With r²SCAN, we obtain for Sr2BeSi2O7 [P42/mnm] a ΔE_f of -3.19 eV atom⁻¹.
With r²SCAN, we obtain for Mg1 N3 Ta4 [P-1] a ΔE_f of -1.00 eV atom⁻¹.
With r²SCAN+rVV10 with HSE06 band edges, we obtain for the monoclinic TiS3(10-1)/monoclinic HfSe3(001) heterojunction a valence-band edge of TiS3 above that of HfSe3 of 0.0675 eV and a conduction-band edge of TiS3 above that of HfSe3 of 0.327 eV.
Calculations on Fm-3m SrCl2(110) on Aea2 Si2CN4(100) with r²SCAN+rVV10 with HSE06 band edges yield a valence-band edge of SrCl2 above that of Si2CN4 of -1.40 eV and a conduction-band edge of SrCl2 above that of Si2CN4 of -0.522 eV.
Calculations on P63/mmc C(0001) on Cmcm ZrSi2(010), fit 4 with r²SCAN+rVV10 yield an ideal work of separation of 1.29 J m⁻², a minimum interfacial distance of 2.47 Å and a work function of C minus that of ZrSi2 of 1.04 eV.
With r²SCAN+rVV10 with HSE06 band edges, we obtain for R-3c GaF3(10-14) on F-43m CuI(110) a valence-band edge of GaF3 above that of CuI of -6.46 eV and a conduction-band edge of GaF3 above that of CuI of -1.25 eV.
With r²SCAN with HSE06 band edges, we obtain for Bi on top of Si(111) a Φ_Bn of 0.628 eV and a Φ_Bp of 0.491 eV.
With r²SCAN+rVV10, we obtain for Ti2N(111) with a Mo(110) overlayer an ideal work of separation of 3.74 J m⁻², a work of adhesion (lesser of the work of separation and twice the metal surface energy) of 3.74 J m⁻², an equilibrium contact angle of 83.8 ° and an interface spacing of 2.12 Å.